Within SevenNet-l3i5 (machine-learned potential), Ti2TaNbAl12 (space group Pmmm) (-2% uniaxial strain along [100]) is found to have an E_strained − E_unstrained of 0.828 meV per atom and a uniaxial stress σ (positive in tension) of -0.805 GPa.

Fe3Co10Pd (space group No. 156) was studied in EAM (force field), where its volume equals 11.5 Å³/atom.

Within GGA-PBEsol, MgZnSe2 (space group No. 186) (remark: without LO-TO splitting) is found to have an ω_max(Γ) of 328 1/cm.

Within GGA-PBE, FeCo3PtNi3 (space group No. 115) (+1.6% axial strain along [001] at fixed cross-section) is found to have a magnetization M of 1.25 Bohr magnetons per atom.

Within LDA, C15 SrPt2 is found to have a volume of 18.9 Å³/atom.

Within GGA-PBEsol, PtNiSi2 (space group P21/m) (Pm order with 50% unlike pairs) is found to have a calculated E_gap of 0.00 eV.

Within AM05, FePd3Ni3Al (space group No. 115) is found to have a magnetization M of 0.62 Bohr magnetons per atom.

Within PET-OMAD-S (machine-learned potential), TaNbC2 (space group No. 123) is found to have a compression modulus of 290 GPa.

cubic BaTiO3 (space group No. 221) (+4.5% [001] uniaxial strain) was studied in GGA-PBE, where its E_strained − E_unstrained equals 16.00 meV per atom and its uniaxial stress σ (positive in tension) equals 8.165 GPa.

Within r²SCAN, Sn5Ge3 (space group P-43m) is found to have a volume of 30.4 Å³/atom.

Within SevenNet-l3i5 (machine-learned potential), YMn6Sn6 (space group No. 191) (-1.2% [0001] uniaxial strain) is found to have a volume of 17.7 Å³/atom.

SnZrO3 (space group No. 221) was studied in PET-OMAD-S (machine-learned potential), where its volume equals 14.0 Å³/atom.

PtInPb (space group No. 74) was studied in PET-OMat-S (machine-learned potential), where its lowest optical-branch frequency at the BZ center (negative for an imaginary mode) equals -40.81 1/cm.

Within GGA-PBE, Ni9Sn2Sb (space group I4/mmm) (-3% uniaxial strain along [100]) is found to have an E_strained − E_unstrained of 4.392 meV per atom and a uniaxial stress σ (positive in tension) of -3.461 GPa.

Ti5NbN6 (space group No. 164) was studied in MACE-MPA-0 (machine-learned potential), where its volume equals 9.7 Å³/atom.

Within LDA, an ultrathin sheet of ScTeCl (uniaxially strained by +2% along a shortest lattice vector) is found to have a valence band maximum below the vacuum level of 7.00 eV.

An ultrathin sheet of MoTeSe was studied in rev-vdW-DF2, where its lowest optical-branch frequency at the BZ center (negative for an imaginary mode) equals 86.44 1/cm.

Within PET-OMat-S (machine-learned potential), Co3NiSi4 (space group No. 4) is found to have a volume of 11.0 Å³/atom.

Bi (space group No. 51) (starting from the Pmma phase) was studied in RPBE (remark: doubtful), where its DOS within ~0.2 eV of EF equals 0.530 states/eV per atom.

LiPtInGa (space group No. 216) was studied in TPSS, where its DOS within ~0.2 eV of EF equals 0.229 states/eV per atom and its Fermi velocity averaged over the Fermi surface equals 10.96 10⁵ m/s.

Within GGA-PBEsol, ScAlO3 (space group No. 155) is found to have a density of 3.965 g cm⁻³, a mean nearest-neighbor separation of 1.956 Å, a cell parameter a of 5.064 Å, a c-axis lattice parameter of 13.57 Å and a smallest separation between any aluminum atom and another atom of 1.911 Å. In experiments on ScAlO3 (perovskite, Pnma), the density is 4.28 g/cm³.

Within r²SCAN, an ultrathin sheet of MnBr2 (under an in-plane biaxial strain of +0.5%) is found to have a valence band maximum below the vacuum level of 6.57 eV.

Within LAK, GeSiS4 (space group No. 82) (+3.6% axial strain along [110] at fixed cross-section) is found to have a calculated lowest direct bandgap of 3.117 eV.

Within rev-vdW-DF2, TaMoSe4 (space group Pm) (on the lattice of TaMoS4) is found to have a DOS within ~0.2 eV of EF of 0.540 states/eV per atom.